First-principles data

- AgS$_2$Y(100) slab (#10), 6.5 Å thin film: DFT (r2SCAN) ionization potential 5.16 eV
- Cs$_2$Se$_4$Sn$_2$Sr(010) slab (#12), 8.5 Å thin film: r2SCAN+D3(BJ)-ATM (remark: doubtful: the cells may differ in a second way, such as a distortion that only some of them made, so their differences needn't come from the stated change) ionization potential 4.25 eV